[r2SCAN on HSE06 geometries] alpha-Al2O3 (R-3c), interstitial Ag, charge +2, spin 1/2, about Ci symmetry, nucleus: O with 4 Al at 1.84 to 1.98 Å, 4.63 Å from the atom with the most spin, mean of 2 alike: ¹⁷O quadrupolar coupling constant C_Q = 2.22 MHz, N↑ − N↓ in the atom's Voronoi cell = 0.007 electrons
[HSE06 hybrid DFT] HfO2 (hafnium oxide) (Pca21), O–O defect pair (O_i–O_i), charge +1, spin 1/2, about C1 symmetry, nucleus: O with 1 O at 1.32 Å and 2 Hf at 2.15 to 2.18 Å, part of the defect and with the most spin (remark: this charge is never the stable one; the electron may be partly the host's own; the sign means little, as η is near 1): ¹⁷O quadrupolar coupling constant C_Q = 13.0 MHz, η_Q = 0.97
[r2SCAN on HSE06 geometries] m-zirconia, La–N defect pair (La_Zr–N_O), charge +3, spin 1/2, on the O site with 3 Zr at a mean 2.09 Å, about C1 symmetry, nucleus: O with 1 N at 1.36 Å and 3 Zr at 2.30 to 2.36 Å, 1.36 Å from the atom with the most spin: ¹⁷O quadrupolar coupling constant C_Q = -12.2 MHz, N↑ − N↓ in the atom's Voronoi cell = 0.126 electrons